DFT results

When As_S in free-standing monolayer 2H-WS2 is calculated with dielectric-dependent range-separated hybrid r2SCAN, the most stable charge with Fermi level in mid gap is -1 e, the highest stable charge is 1 e and the lowest stable charge is -1 e.

When the 13 non-hydroxyl O atoms (those within 4 Å of the defect) at interstitial H (charge +1; as a hydroxyl; nearest metals Zn at 2.4 Å, Zn at 2.5 Å, Ga at 2.6 Å, In at 2.8 Å and Zn at 2.8 Å) in a-InGaZnO4 model prepared by cooling at 270 K/ps is calculated with DFT (r2SCAN) (remark: not checked against measurements; a learned potential made the glass; includes a lasting rearrangement of the glass; without the cell's charged background, about 0.2 eV higher per unit of positive charge), the mean initial-state O 1s binding-energy shift (relative to the same atoms without the defect) is -0.01 eV.

When fluorine replacing nitrogen neighboring a missing gallium atom in wurtzite gallium mononitride (charge +1, spin 1, about Cs symmetry, nucleus: Ga with 4 N at 1.93 to 1.94 Å, 1.93 Å from the atom with the most spin, mean of 2 alike) is calculated with r2SCAN on HSE06 geometries (remark: the ground state is unsure; the isotropic part lacks core polarization; in a test radical the isotropic part was over 25% off the all-electron value), the isotropic ⁶⁹Ga hyperfine coupling a is -50.0 MHz and the axial ⁶⁹Ga hyperfine coupling b (A∥ = a + 2b) is 1.92 MHz.

We ran harmonic transition-state theory on RPBE//rev-vdW-DF2 on the reaction CH3C(CH2)NC(CH3)NC(CH2)CH3* → CH3C(CH2)NC(CH3)NCCH3* + CH2* on Ni-terminated δ-Ni2Si(100) (axes b < a < c) and found that its log10 of the forward rate constant in s⁻¹ (200 °C) is -0.9, its log10 of the forward rate constant in s⁻¹ (300 °C) is 1.6, its log10 of the forward rate constant in s⁻¹ (400 °C) is 3.4 and its log10 of the backward rate constant in s⁻¹ (300 °C, per site at unit coverages) is 9.5.